r2SCAN+rVV10 gives MoCl5 adsorbed on a full inhibitor layer of trimethoxy(propyl)silane (bound by Si(nPr)(OMe)3 → SiC5H13O2* + CH2O* + ½ H2; 2.0 per nm²), less one molecule per cell, on clean Mo(110) surface (1.54 nm² supercell) (remark: not checked against measurements) an adsorption energy for molecular (undissociated) adsorption, negative if favorable of -7.28 eV.

ωB97M-V//r2SCAN+rVV10 gives Mo(CO)6 adsorbed on a full inhibitor layer of butyltrihydroxysilane (bound by Si(nBu)(OH)3 + NH2* → SiC4H11O3* + NH3; 3.4 per nm²) on amorphous Si3N4 with 4.3 NH2 and 4.3 NH per nm² (1.16 nm² cell) (remark: not checked against measurements; one patch of a glass that a learned potential made; the slab has a lower form) an adsorption energy for molecular (undissociated) adsorption, negative if favorable of -0.56 eV.